First-principles data

At the optB88-vdW//rev-vdW-DF2 level, the dissociation of adsorbed CH3CH2OH into adsorbed CH3CHOH and H on Rh(111) at an EtCp precoverage of 1.9 nm⁻² (surface cell area 1.57 nm²) (remark: the same calculation in rev-vdW-DF2 missed its lab check on clean surfaces' barriers; any barrier to entering the layer is left out) shows an E_TS − E(gas-phase reactant) of 0.09 eV.

At the PBEsol on HSE06 geometries level, a pair made of a Bi substitutional and a P substitutional in alpha-germanium (at the measured lattice, charge +1, spin 1/2, about Cs symmetry, nucleus: P with 3 Ge at 2.37 to 2.38 Å and 1 Bi at 2.76 Å, part of the defect and with the most spin) (remark: this charge is never the stable one; the isotropic part lacks core polarization; in a test radical the isotropic part was over 25% off the all-electron value) shows an isotropic hfcc a(³¹P) of 344 MHz and a dipolar ³¹P hyperfine coupling T (A∥ = A_iso + 2T) of 46.8 MHz.

At the r2SCAN ΔSCF on r2SCAN+rVV10 geometries level, a Cl atom (bonded to 4 Cu of the surface) of the adsorbed product of the step WCl5 → WCl4* + Cl* on bare Cu(100) (coverage 0.99 per nm²) (remark: its lab check passed, but had no case like this; may be in another magnetic state; the product may have lower forms) shows a Cl 2p3/2 core-level binding energy relative to E_F (calibrated against one experimental peak) of 198.30 eV.

At the r2SCAN+rVV10 level, adsorbed BF3 on bare Al(111) (adsorbed without dissociation, 0.91/nm²) shows a minimum nonbonded F(ads)···Al(surf) distance of 3.49 Å and a maximum adsorption-induced B–F bond length change of 0.003 Å.

At the HSE06 level, an Au-on-Zn substitution in wurtzite zinc oxide (P63mc, no. 186) (lowest-energy configuration for each charge state) (remark: it may have changed its form; not checked against measurements) shows a (0/-1) charge transition level above the VBM at -2% biaxial strain in the (001) plane of 1.518 eV.

At the LAK on r2SCAN geometries level, a Zn atom (bonded to 4 O at 1.93 to 1.99 Å) in amorphous In-Zn oxide (In:Zn = 1:5) (defect-free, quenched sample 3) (remark: such values missed their lab check; a learned potential made the glass) shows a ⁶⁷Zn C_Q of -13.7 MHz.

According to LAK on r2SCAN geometries, an O atom (bonded to 3 Ga; 3.93 Å from the defect) at interstitial H (charge -1; as a hydroxyl; nearest metals Ga at 2.1 Å, Ga at 2.3 Å, In at 2.4 Å, Zn at 2.7 Å and Zn at 3.2 Å) in amorphous InGaZnO_x (In/Ga/Zn molar ratio 2/3/1) (remark: such values missed their lab check; a learned potential made the glass; the structure isn't a minimum in HSE06; metals trap two of the electrons, and in HSE06 such forms are almost never as stable as charge +1) has an oxygen-17 quadrupolar coupling C_Q of 4.84 MHz.

At the RPBE level, diffusion of Sn along the (11-22)[1-100] symmetric tilt GB in hcp Ru (remark: the same calculation in r2SCAN missed its lab check) shows a vacancy-mediated migration barrier of substitutional Sn on Ru sites along [1-100], as an Sn–vacancy pair of 2.11 eV and a vacancy-mediated migration barrier of substitutional Sn on Ru sites along [11-2-3], as an Sn–vacancy pair of 1.72 eV.

According to PBEsol on rescaled r2SCAN geometries, a freestanding 0.43-nm-diameter nanowire oriented along the [111] direction of tantalum carbide (Fm-3m, no. 225) (10 atoms per unit cell, composition Ta5C5, T = 300 K, transport along the wire axis) (remark: not checked against measurements; partly reconstructed from the ideal cut; very sensitive to the Fermi level; run without spin, though it may be magnetic) has a ballistic conductance of 1.06 G₀, a ballistic conductance per unit area of 0.576 ×10¹⁵ S/m², a ballistic G/A as a fraction of the bulk value of 0.503 and a conductivity relative to bulk at the same constant relaxation time of 0.357.

According to ωB97M-V/C-PCM//B3LYP-D4, the aqueous oxidation of the Si-Ge bond of Si(GeH3)(SiH3)(OH)-GeH3 (a cluster model of SiGe) by HO2⁻ (3 further explicit waters, etchant at 1 mol/L, multistep oxidation) (remark: this method missed its lab check) has a relative Gibbs energy of the pre-reactive complex (25 °C, separated reactants as zero) of -20.1 kJ mol⁻¹, a ΔG‡(TS1) vs. separated reactants (Si–O formation, 25 °C) of 11.0 kJ mol⁻¹, a free energy ΔG of the reaction intermediate referenced to infinitely separated reactants (adduct, 25 °C) of -14.7 kJ mol⁻¹, a ΔG‡ of TS2 measured from the separated reactants at 25 °C (Ge–O formation with Si–Ge and O–O scission and H transfer) of 4.8 kJ mol⁻¹ and a G(product complex) − G(separated reactants) at 25 °C of -451.5 kJ mol⁻¹.

According to LAK with a full core hole on r2SCAN geometries, an O atom (neighbours Ga at 1.87 Å (which has 4 O), Ga at 1.91 Å (4 O), Ga at 1.92 Å (3 O); 3.22 Å from the defect) at an O vacancy (charge 0; the missing O was bonded to 3 Ga; nearest metals Ga at 1.4 Å, Ga at 1.7 Å, Ga at 2.5 Å, Ga at 3.3 Å and Ga at 3.4 Å) in amorphous Ga2O3 (1 eV broadening, energy scale calibrated to ZnO's measured peak) (remark: not checked against measurements; a learned potential made the glass) has an oxygen K-edge photoabsorption cross section at peak 1 of 3 of 0.79 Mb, a cross section at the 2nd of 3 maxima in the O K-edge NEXAFS of 1.35 Mb and an absolute height of the 3rd of 3 oxygen K-edge absorption peaks of 0.38 Mb.

At the rev-vdW-DF2 level, the reaction Mo(PhEt)2* → Mo(PhEt)* + PhEt* on Mo(321) precovered with 5.4 CO per nm² (1.67 nm² cell, PhEt: ethylbenzene) shows a Mo-C separation at the saddle point for the dissociating bond of 3.00 Å, a magnitude of the imaginary frequency at the transition state in the rigid-slab approximation of 97 1/cm, a Bader charge on the adsorbate in the transition state (net) of -0.86 e and a ZPVE correction to the forward barrier height of 0.01 eV.

According to r2SCAN+rVV10, a Si atom (in C6H16NSi; bonded to 2 H and N, and to N of the surface) of reacted SiH3(NiPr2) (split into C6H16NSi (on Al and N) and H (on Al)) on bare AlN(10-10) (coverage 1.08 per nm²) (remark: other products may be lower) has a r(Si-H) of 1.48 Å, a r(Si-N) of 1.87 Å, a bond length between adsorbate Si and surface N of 1.72 Å and a z − z(top heavy atom of the adsorbate-free surface) of 1.8 Å.

At the r2SCAN on HSE06 geometries level, a Re-on-Hf substitution in m-hafnium oxide (charge +2, spin 1/2, about C1 symmetry, nucleus: O with 1 Re at 2.02 Å and 3 Hf at 2.22 to 2.35 Å, 2.02 Å from the atom with the most spin) (remark: in a test radical the isotropic part was over 25% off the all-electron value) shows an isotropic ¹⁷O hyperfine constant A_iso of -7.20 MHz and a ¹⁷O anisotropic HFCC A_aniso (A∥ = A_iso + 2A_aniso) of -9.13 MHz.

At the HSE06 level, Al on Ge's site next to F on O's site in alpha-quartz GeO2 (P3121) (charge +1, spin 1/2, about C1 symmetry, nucleus: F with 1 Al at 1.77 Å and 1 Ge at 1.88 Å, part of the defect, 2.87 Å from the atom with the most spin) (remark: HSE06, which gave the structure, may spread the hole too far; in a test radical the isotropic part was over 25% off the all-electron value) shows a smallest-magnitude principal value of the ¹⁹F hyperfine tensor of -6.09 MHz, a principal fluorine-19 hyperfine coupling of intermediate magnitude of -8.74 MHz, a largest-magnitude principal value of the ¹⁹F hyperfine tensor of -10.8 MHz and a core spin-polarization component of the ¹⁹F isotropic HFCC of 0.45 MHz.

At the DD-PBE0 + transition-state theory with r2SCAN prefactors level, H_i in a-In-Mg-O (In:Mg = 5:1) (averaged over samples) (remark: a learned potential made the glass; the activation energy is too high, to judge by measurements on In-Ga-Zn oxides) shows an activation energy of the defect's diffusivity at charge +1, 100 to 400 °C of 1.23 eV.

According to r2SCAN+rVV10//rev-vdW-DF2, Ir(C2H4)2(acac)* on Ir(211) with 7.7 pre-adsorbed CO* per nm² (1.82 nm² cell, acac: acetylacetonate) (remark: the same calculation in rev-vdW-DF2 missed its lab check on clean surfaces; it may split as it lands) has a ΔΔE_ads vs. clean surface (positive = weaker binding) of 2.40 eV.

At the HSE06 on r2SCAN geometries level, a Ga atom (neighbours O at 1.89, 1.89, 1.99, 2.04 and 2.06 Å; nearest metal Ga at 2.82 Å; 2.1 Å from the defect) at an O vacancy with one H 3.0 Å away (charge 0; as H on metal; the missing O was bonded to 2 Ga and 2 Zn; the metals nearest to the vacant site are Ga at 1.9 Å, Zn at 2.1 Å, Ga at 2.1 Å, Zn at 3.2 Å and Ga at 3.2 Å) in amorphous Ga-Zn-O with Ga:Zn = 2:1 (remark: not checked against measurements; a learned potential made the glass; this method's Ga and In couplings were 30 to 70% too small in two measured radicals; the isotropic part lacks core polarization; this form is never the stable one in HSE06) shows an isotropic hyperfine parameter for ⁶⁹Ga of 60.1 MHz, a gallium-69 principal hyperfine value of least magnitude of 55.3 MHz, a principal value of A(⁶⁹Ga) with the second-largest magnitude of 56.0 MHz and a ⁶⁹Ga hyperfine principal value (largest in magnitude) of 68.9 MHz.

At the HSE06//r2SCAN+rVV10 level, initially bare diamond(100), with symmetric dimers (2×1), after adsorbing 4.0 HF per nm² (1.01 nm² surface cell) (remark: r2SCAN+rVV10 missed its lab check on level shifts; r2SCAN+rVV10's magnetism here may be an artefact) shows a surface-modification-induced change in vacuum level relative to the electrostatic potential at the slab center of -0.17 eV.

At the HSE06 level, a pair made of a La-on-Zr substitution and a N-on-O substitution in monoclinic zirconia (charge -1, spin 1/2, on the O site with 4 Zr at a mean 2.21 Å, about C1 symmetry, nucleus: O with 4 Zr at 2.12 to 2.36 Å, 2.6 Å from the atom with the most spin) (remark: this charge is never the stable one) shows an isotropic ¹⁷O hyperfine constant A_iso of -14.4 MHz, a ¹⁷O anisotropic HFCC A_aniso (A∥ = A_iso + 2A_aniso) of -5.62 MHz, a ¹⁷O quadrupole coupling constant of -0.85 MHz, an EFG asymmetry (V_xx − V_yy)/V_zz of 0.68, an integrated spin magnetization in the atom's Voronoi volume of 0.032 electrons and a l = 0 projected spin population in the atom's PAW sphere of 0.002 electrons.

According to transition-state theory on r2SCAN+rVV10, the reaction SiHCl3(g) → SiHCl2* + Cl* (dissociative adsorption; SiHCl2 goes to the Ge atom and Cl to the Ga atom) at the two atoms of one dimer (bare Ge and bare Ga) on Ge(001)-(2×1):H surface, apart from the reacting sites (2.56 nm² surface cell) (remark: this method missed its lab check on barriers) has a log10 r (r in s⁻¹ per free site), from the gas phase at 1 Torr and 300 °C of -0.6, a log10 r (r in s⁻¹ per free site), from the gas phase at 1 Torr and 400 °C of -0.3, a log10 r (r in s⁻¹ per free site), from the gas phase at 1 Torr and 500 °C of -0.1, a log10 k (s⁻¹) for barrier crossing from the adsorbed state, 300 °C of 6.8, a log10 k (s⁻¹) for barrier crossing from the adsorbed state, 400 °C of 7.6 and a log10 k (s⁻¹) for barrier crossing from the adsorbed state, 500 °C of 8.2.

At the r2SCAN level, a regular Hf atom (as a self-trapping site) near the interface of HfO2/SiO2 on Si0.75Ge0.25(001) strained to Si (0.7 Å into the amorphous SiO2 from interface 2, the first interface of SiO2 with HfO2, at a site bonded to 5 O) (remark: one site in one model; shallow levels aren't counted) shows a thermodynamically stable charge state for all Fermi levels in the Si0.75Ge0.25 gap of 0.00 e.

At the ωB97M-V/SMD//B3LYP-D4 level, the reaction of aqueous OH⁻ and N(CH3)4⁺ with Si(OSiH3)2(SiH3)-H that breaks its Si-H bond (a cluster representing the native oxide on silicon) (1 M pre-complexed etchant, +3 explicit H2O, associative route) (remark: this method missed its lab check; the change with temperature is unreliable) shows a Δ‡G at 80 °C (greatest increase from the reactants or any preceding local minimum) of 43.5 kJ mol⁻¹ and a base-10 logarithm of the per-bond Eyring rate in s⁻¹ at 80 °C and a pre-associated etchant concentration of 1 mol L⁻¹ of 6.4.

According to HSE06, a Fe-on-Y substitution in cubic yttrium oxide (charge -2, spin 3/2, on the Y site with 6 O at a mean 2.28 Å, about C1 symmetry, nucleus: O with 1 Fe at 2.14 Å and 3 Y at 2.22 to 2.28 Å, 2.14 Å from the atom with the most spin) has a smallest-magnitude principal value of the ¹⁷O hyperfine tensor of -1.62 MHz, an intermediate-magnitude principal value of the ¹⁷O hyperfine tensor of -4.28 MHz, a largest-magnitude principal value of the ¹⁷O hyperfine tensor of -5.22 MHz and an A_iso^core(¹⁷O) of 0.62 MHz.